Simulation summary

When the N–N complex (N_O–N_O) in magnesium oxide (charge -1, spin 1/2, about D2h symmetry, nucleus: Mg with 2 N at 2.09 to 2.10 Å and 4 O at 2.11 to 2.16 Å, 2.09 Å from the atom with the most spin, mean of 2 alike) is calculated with PBEsol on HSE06 geometries, the ²⁵Mg nuclear quadrupole coupling constant is 6.74 MHz and the integrated spin magnetization in the atom's Voronoi volume is 0.006 electrons.
We ran HSE06 on C on O's site next to Mg on Al's site in alpha-Al2O3 in R-3c (charge 0, spin 1/2, about C1 symmetry, nucleus: Mg with 5 O at 1.94 to 2.17 Å, part of the defect, 2.44 Å from the atom with the most spin) and found that its ²⁵Mg nuclear quadrupole coupling constant is 7.66 MHz, its asymmetry parameter of the electric-field-gradient (EFG) tensor is 0.40, its integrated spin magnetization in the atom's Voronoi volume is 0.028 electrons, its atomic s spin population ρ_s (PAW sphere) is 0.001 electrons, its p-orbital spin population in the atom's PAW sphere is 0.003 electrons and its d-orbital spin population in the atom's PAW sphere is 0.003 electrons.
We ran r2SCAN on HSE06 geometries on Mg on In's site next to Mg on In's site in bixbyite In2O3 in Ia-3 (charge -1, spin 1/2, on the In site with 6 O at a mean 2.18 Å and the In site with 6 O at a mean 2.19 Å, about C1 symmetry, nucleus: Mg with 6 O at 2.10 to 2.18 Å, part of the defect, 2.1 Å from the atom with the most spin) (remark: this charge is never the stable one; the sign means little, as η is near 1) and found that its ²⁵Mg nuclear quadrupole coupling constant is 4.38 MHz.